Simulation summary

Formula & Symmetry & Case & Method & Remark & Result & experiment \\
\hline
Ge2Si & C2/m & -0.5% biaxial strain in the (001) plane & DFT (PBEsol) & - & a-axis length 13.05 Å; length of lattice vector b 3.946 Å; unit-cell parameter c 5.604 Å; crystallographic density D_x 4.405 g/cm^3; mean nearest-neighbour distance 2.384 Å; minimum distance from Si to its nearest neighbors 2.342 Å & - \\
Mg5ZnO6 & C2/m & - & DFT (PBE) & - & a-axis length 13.13 Å; length of lattice vector b 3.017 Å; unit-cell parameter c 6.028 Å; crystallographic density D_x 4.043 g/cm^3; mean nearest-neighbour distance 2.121 Å; angle between the a and c axes of the conventional cell 103.3 ° & - \\
manganese(II) oxide & R-3m & - & DFT (PBEsol) & - & a-axis length 3.147 Å; unit-cell parameter c 7.284 Å; crystallographic density D_x 5.658 g/cm^3; mean nearest-neighbour distance 2.185 Å & a = 4.45 Å (NaCl type, rhombohedrally distorted); MnO (Fm-3m): density 5.37 g/cm³ (296 K) \\
TiSiC2 & P3m1 & - & DFT (PBEsol) & - & a-axis length 3.192 Å; unit-cell parameter c 10.51 Å; crystallographic density D_x 3.583 g/cm^3; mean nearest-neighbour distance 1.930 Å & - \\
NiGaO3 & R-3 & - & DFT (PBEsol) & not the ground state & a-axis length 4.947 Å; unit-cell parameter c 13.23 Å; crystallographic density D_x 6.266 g/cm^3; mean nearest-neighbour distance 1.924 Å & - \\
ordered PtS0.2Se1.2Te0.6 & P3m1 & - & r²SCAN+D3(BJ) & - & a-axis length 3.808 Å; crystallographic density D_x 9.444 g/cm^3; mean nearest-neighbour distance 2.555 Å; minimum distance from Pt to its nearest neighbors 2.468 Å; maximum distance from Pt to its first-shell neighbors 2.657 Å & - \\
MnFe2Ni3 & Pmmm & - & DFT (PBEsol) & - & a-axis length 2.456 Å; length of lattice vector b 3.554 Å; unit-cell parameter c 7.390 Å; crystallographic density D_x 8.822 g/cm^3; mean nearest-neighbour distance 2.453 Å & - \\
ordered PdSi0.25Ge0.75 & P2_1/m & - & DFT (r2SCAN) & - & a-axis length 5.738 Å; length of lattice vector b 3.520 Å; unit-cell parameter c 12.52 Å; crystallographic density D_x 8.824 g/cm^3; mean nearest-neighbour distance 2.480 Å; angle between the a and c axes of the conventional cell 90.11 ° & - \\
FeMg7Ge4O16 & P-1 & - & PBE+U & - & a-axis length 4.984 Å; length of lattice vector b 6.101 Å; unit-cell parameter c 10.46 Å & - \\
La4CoZn & F-43m & - & DFT (PBE) & - & a-axis length 13.90 Å & - \\
ReSTe & P-6m2 & at 4 GPa & PBE+D3(BJ) & - & a-axis length 3.250 Å; unit-cell parameter c 12.33 Å; crystallographic density D_x 10.19 g/cm^3; mean nearest-neighbour distance 2.544 Å; minimum distance from Re to its nearest neighbors 2.388 Å; maximum distance from Re to its first-shell neighbors 2.699 Å & - \\
tetragonal lead titanate & - & +1.6% uniaxial strain parallel to [001] & DFT (PBE) & - & a-axis length 3.831 Å; unit-cell parameter c 4.837 Å; crystallographic density D_x 7.090 g/cm^3; mean nearest-neighbour distance 1.992 Å; minimum distance from Ti to its nearest neighbors 1.746 Å; maximum distance from Ti to its first-shell neighbors 1.746 Å & unstrained PbTiO3 (P4mm): density 7.78 g/cm³ (ceramic); unstrained PbTiO3 (tetragonal, P4mm): a = 3.905, c = 4.152 Å (298 K) \\